{"compound": "Cu2BeSiTe4", "space_group": "I-42m", "method": "r2SCAN+rVV10", "rigidity modulus [GPa]": 31.6, "elastic modulus [GPa]": 81.0, "transverse contraction ratio": 0.28, "ρ [g/cc]": 5.65, "bulk modulus [GPa]": 62.0, "elastic anisotropy (universal index)": 0.61}
{"compound": "KTl2NpF8", "space_group": "I-4m2", "method": "r2SCAN+U", "Np local moment [Bohr magnetons]": 1.84}
{"compound": "Li2TlAlO4", "space_group": "I-42m", "method": "r2SCAN shifted to the HSE06 gap", "lowest photon energy with direct absorption coefficient α_dir ≥ 1 μm⁻¹ [eV]": 3.11, "computed excess of the optical onset over the energy gap [eV]": 0.17, "lowest photon energy with direct absorption coefficient α_dir ≥ 10 μm⁻¹ [eV]": 3.87, "α_dir(589 nm) [per μm]": 0.00, "η_max of an ideal 0.5 μm thick solar cell (direct transitions only) [%]": 3.2}
{"compound": "Cs3LaEr2Se6", "space_group": "C2/m", "method": "r2SCAN+rVV10", "energy separation between the two highest valence bands [eV]": 0.00}